formula, functional, remark, segregation energy relative to the same defect in bulk NiAl (negative = favourable) [eV]
diffusion of the Ni vacancy along the Σ5 (210)[001] symmetric tilt grain boundary in CsCl-type NiAl, DFT (PBEsol), not checked against measurements, -0.03